DFT results

We ran rev-vdW-DF2//r²SCAN+rVV10 on the reaction Ru(dmbd)(CO)3 → RuC9H10O3* (in which its C bonds to the surface's O; Ru(dmbd)(CO)3 = tricarbonyl(2,3-dimethylbutadiene)ruthenium) on bare amorphous Al2O3 substrate (1.11 nm² cell) (remark: not checked against measurements; one patch of a glass that a learned potential made) and found that its reaction energy to the adsorbed products, relative to the separated reactants is -1.09 eV.

When the reaction Ru(tmm)(CO)3 → Ru(tmm)(CO)2* + CO (Ru(tmm)(CO)3 = tricarbonyl(trimethylenemethane)ruthenium) on amine-functionalized monoclinic HfO2(001) bearing 3.8 bridging NH2 and 3.8 bridging OH groups per square nanometer (1.06 nm² cell) is calculated with ωB97M-V//r²SCAN+rVV10 (remark: not checked against measurements; the slab has a lower form), the reaction energy to the adsorbed products, relative to the separated reactants is 0.25 eV, the ΔE_r for non-interacting reactants going to non-interacting products is 0.52 eV, the reaction energy from the separated reactants to the separated products, with the surface annealed is 0.47 eV and the product desorption energy is 0.27 eV.

When the reaction RuCpEt(CO)2 → Ru(C5H5)(CO)2* + Et* (RuCpEt(CO)2 = dicarbonyl(cyclopentadienyl)(ethyl)ruthenium) on clean (100) surface of TiN (1.16 nm² cell) is calculated with rev-vdW-DF2//r²SCAN+rVV10 (remark: not checked against measurements), the adsorbed-product state energy with respect to the isolated reactants (with annealing of the surface) is -1.82 eV.

We ran optB88-vdW//r²SCAN+rVV10 on the reaction Ru(tmm)(CO)3 → Ru(tmm)(CO)2* + CO* (Ru(tmm)(CO)3 = tricarbonyl(trimethylenemethane)ruthenium) at a full inhibitor layer of butyl(dimethylamino)dimethylsilane (bound by SiMe2(nBu)(NMe2) → SiC8H20N* + ½ H2; 1.9 per nm²) on bare Ru(0001) slab (1.57 nm² cell) (remark: not checked against measurements; the inhibitors move aside, over an unknown barrier) and found that its reaction energy to the adsorbed products, relative to the separated reactants is -2.92 eV.

When the reaction O-[C3H9Si]* + Y(MeCp)3 → O-Y(MeCp)2* + [C3H9Si]MeCp (Y(MeCp)3 = tris(methylcyclopentadienyl)yttrium) at a full inhibitor layer of (dimethylamino)trimethylsilane (bound by SiMe3(NMe2) + H* → SiC3H9* + C2H7N; 2.8 per nm²) on amorphous SiO2 with 4.1 OH/nm² (1.45 nm² cell) is calculated with HSE06-D3(BJ)//r²SCAN+rVV10 (remark: not checked against measurements; one patch of a glass that a learned potential made; the slab has a lower form), the ΔE_r for non-interacting reactants going to non-interacting products is 0.77 eV.

When the reaction Ru(chd)(CO)2* + H2 → Ru(chd)(CO)(H2)* + CO (with further changes of bonds) on AlN(0001), with NH2 on three in four of the top Al atoms and NH3 on the rest, carrying the product of Ru(chd)(CO)3 → Ru(chd)(CO)2* + CO (1.00 nm² cell) is calculated with optB88-vdW//r²SCAN+rVV10 (remark: not checked against measurements; the polar slab has an unscreened field; the reference surface relaxed to a lower form; the surface rearranged as it relaxed), the reaction energy to the adsorbed products, relative to the separated reactants is 1.37 eV, the ΔE_r for non-interacting reactants going to non-interacting products is 1.63 eV and the product desorption energy is 0.26 eV.

We ran optB88-vdW//r²SCAN+rVV10 on the reaction O-[C3H9Si]* + Hf(NMe2)4 → O-Hf(NMe2)3* + [C3H9Si]NMe2 (Hf(NMe2)4 = tetrakis(dimethylamido)hafnium) at a full inhibitor layer of (dimethylamino)trimethylsilane (bound by SiMe3(NMe2) → SiC3H9* + C2H6N*; 1.1 per nm²) on (2×1)-O/Mo(110) with 1/2 ML of O at 3-fold sites (1.82 nm² cell) (remark: not checked against measurements; other bonds change too) and found that its reaction energy to the adsorbed products, relative to the separated reactants is -0.96 eV and its ΔE_r for non-interacting reactants going to non-interacting products is -1.03 eV.

We ran rev-vdW-DF2//r²SCAN+rVV10 on the reaction MoH2(PhEt)* + H2 → MoH2(H2)* + PhEt on Si(100)-(2×1), with one H on each dimer atom, carrying the product of Mo(PhEt)2 → Mo(PhEt)* + PhEt (with further changes of bonds) (1.18 nm² cell) (remark: not checked against measurements; a structure isn't fully relaxed; the precursor's own reaction is doubtful) and found that its ΔE_r for non-interacting reactants going to non-interacting products is 2.83 eV.

We ran optB88-vdW//r²SCAN+rVV10 on the reaction Ta(NMe2)5 → C10H29N5Ta* + H* (by C-H scission; Ta(NMe2)5 = pentakis(dimethylamido)tantalum) on disordered RuO2 layer on Ru(0001), with 3.8 OH per nm² (a model of ruthenium's native oxide) (1.57 nm² cell) (remark: not checked against measurements; its electronic state is in doubt; one patch of a glass that a learned potential made; other bonds change too) and found that its reaction energy to the adsorbed products, relative to the separated reactants is -1.57 eV.

We ran optB88-vdW//r²SCAN+rVV10 on the reaction [C4H10O3Si]H* + HfCp(NMe2)3 → [C4H10O3Si]Hf(C5H5)(NMe2)2* + HNMe2 (HfCp(NMe2)3 = (cyclopentadienyl)tris(dimethylamido)hafnium) at a full inhibitor layer of butyltrihydroxysilane (bound by Si(nBu)(OH)3 → SiC4H11O3* + ½ H2; 5.4 per nm²), less one molecule per cell, on bare W(110) slab (1.48 nm² cell) (remark: not checked against measurements; a product has no bond to the surface, and might desorb; the reference layer relaxed to a lower form) and found that its reaction energy to the adsorbed products, relative to the separated reactants is -0.07 eV.

We ran r²SCAN+rVV10 on the reaction Ru(C6H6)(chd·H)* + H2 → Ru(chd·H)(H2)* + C6H6 on amorphous MoO3 with 4.1 OH per nm² (a model of molybdenum's native oxide), carrying the product of O-H* + Ru(C6H6)(chd) → O-Ru(C6H6)(chd·H)* (1.46 nm² cell) (remark: not checked against measurements; one patch of a glass that a learned potential made; the precursor's own reaction is doubtful) and found that its ΔE_r for non-interacting reactants going to non-interacting products is 0.86 eV.

When the reaction N-H* + MoCp2H2 → N-MoH2(C5H5)* + CpH (MoCp2H2 = bis(cyclopentadienyl)dihydridomolybdenum) at a full inhibitor layer of acetic acid (bound by AcOH + NH2* → C2H3O2* + NH3; 4.3 per nm²) on amorphous Si3N4 with 4.3×10¹⁴ cm⁻² NH2 and 4.3×10¹⁴ cm⁻² NH (1.16 nm² cell) is calculated with rev-vdW-DF2//r²SCAN+rVV10 (remark: not checked against measurements; its edge-sharing tetrahedra may be unusually reactive; one patch of a glass that a learned potential made; other bonds change too; the slab has a lower form), the reaction energy to the adsorbed products, relative to the separated reactants is 1.27 eV and the ΔE_r for non-interacting reactants going to non-interacting products is 2.26 eV.

We ran optB88-vdW//r²SCAN+rVV10 on the reaction RuCpEt(CO)2 → Ru(C5H5)Et(CO)* + CO (RuCpEt(CO)2 = dicarbonyl(cyclopentadienyl)(ethyl)ruthenium) on native oxide of Co metal (wurtzite CoO(0001) model, 5.7 bridging OH groups per nm²) (1.40 nm² cell) (remark: not checked against measurements; this method nearly closes the oxide's gap) and found that its reaction energy to the adsorbed products, relative to the separated reactants is 0.08 eV.

We ran r²SCAN+rVV10 on the reaction Mo(CO)3(cht·H)* + H2 → MoH(CO)3(cht·H)* + H* (with that H on an atom that held the fragment) on amorphous TiO2 with an OH density of 4.1 nm⁻² and an adsorbed O-Mo(CO)3(cht·H)* left by O-H* + Mo(cht)(CO)3 (1.46 nm² cell) (remark: not checked against measurements; one patch of a glass that a learned potential made) and found that its reaction energy to the adsorbed products, relative to the separated reactants is 0.02 eV.

We ran r²SCAN+rVV10 on the reaction CoCp(CO)2 → Co(CO)2* + C5H5* (CoCp(CO)2 = dicarbonyl(cyclopentadienyl)cobalt) at a full inhibitor layer of acetylacetone (enol) (bound by Hacac → C5H7O2* + ½ H2; 2.7 per nm²), less one molecule per cell, on bare Co(0001) slab (1.47 nm² cell) (remark: not checked against measurements; other bonds change too) and found that its reaction energy to the adsorbed products, relative to the separated reactants is -1.55 eV.

We ran r²SCAN+rVV10 on the reaction MoCl5 → MoCl4* + Cl* at a full inhibitor layer of aniline (bound by aniline → C6H6N* + ½ H2; 3.9 per nm²) on bare Cu(100) (1.01 nm² cell) (remark: not checked against measurements; the inhibitors move aside, over an unknown barrier) and found that its reaction energy to the adsorbed products, relative to the separated reactants is -1.90 eV.

We ran r²SCAN+rVV10 on the reaction Si-H* + MoCl5 → Si-MoCl4* + HCl on (2×1)-reconstructed Si0.5Ge0.5(100) with each dimer atom capped by one H (1.22 nm² cell) (remark: not checked against measurements; one random arrangement of the alloy) and found that its reaction energy to the adsorbed products, relative to the separated reactants is -0.59 eV, its ΔE_r for non-interacting reactants going to non-interacting products is -0.38 eV and its product desorption energy is 0.21 eV.